Calculated properties

* substitutional Cu on the Si sublattice at the (211) twin boundary in C11b MoSi2, solute swapped for a Si atom 2.5 Å from the plane of the boundary, one per 0.85 nm² of boundary area: r2SCAN (remark: not checked against measurements) segregation energy from a substitutional site in bulk MoSi2 (negative if bound) -0.08 eV